[DFT (r2SCAN)] Pd2MgCa2(011) surface in #71: surface energy = 0.88 J/m²
[DFT (r2SCAN)] LaLiTe2(0001) surface in #166: ionization potential (IP) = 4.95 eV
[DFT (r2SCAN)] In2Y5O2 in #74, wavelength: 633, thickness: 10: smallest principal value of ħω_p = 1.61 eV, ratio of the second-largest to the largest principal plasma energy = 0.69, power reflection coefficient at 633 nm = 49 %, Q_LSP (−ε′/ε″) at 633 nm = 0.00, color coordinate L* = 73, a* (CIE 1976 L*a*b*) = 1
[DFT (r2SCAN)] MnMgSiO4(110) surface in #74: ionization potential (IP) = 3.43 eV
[r2SCAN+rVV10] Al2TeSe2 in #109: V/N = 28.2 Å^3/atom
[DFT (r2SCAN)] ScTi2N3 in I4/mmm, (110) surface: surface energy = 1.38 J/m²
[DFT (r2SCAN)] B2 PdCa(111) surface: surface energy = 0.90 J/m²
[Meep, on r2SCAN with the gap of HSE06] SrBa2TeO6 in #148: polarization extinction ratio (PER) of the wire grid at 193 nm = 5.1 dB, WGP transmission T (λ = 193 nm) = 70 %